Simulation summary

formula  case  functional  distance H···N (to the nearest acceptor that the N-H faces) [Å]  distance N···N (to the nearest acceptor that the N-H faces) [Å]  angle N-H···N (to the nearest acceptor that the N-H faces) [degrees]
wurtzite AlN  Mg-H pair (Mg_Al–Hᵢ), charge 0, Cs symmetry, atom: the defect's H, with 1 N as neighbours  r2SCAN  2.17  2.9  126